First-principles data

Compound & Symmetry & Case & Functional & Remark & Result \\
\hline
TaNbW2O8 & Cmm2 & (010) surface, 10.5 Å film & r²SCAN & doubtful: it includes the strain energy of another functional's geometry & surface energy 1.65 J/m2 \\
Ge1 In1 O7 Sc1 Si1 & P1 & - & HSE & doubtful: it includes the strain energy of another functional's geometry & energy of mixing from ScInSi2O7 and ScInGe2O7 in the C2 structure 5.806 meV/atom \\
Nb1 O5 Sb1 & Cc & neutral oxygen-site vacancy (VO) (next to 1 Nb and 2 Sb), 28-atom supercell & optB88-vdW & - & theoretical widest gap near the Fermi level 1.387 eV; theoretical gap between filled and empty levels 1.387 eV \\
ordered Si0.5Ge0.5 & P1 & substitutional phosphorus on the germanium site (PGe) (site 6 of 6), 1 out of 24 & GGA-PBE & doubtful & substitution energy 0.22 eV \\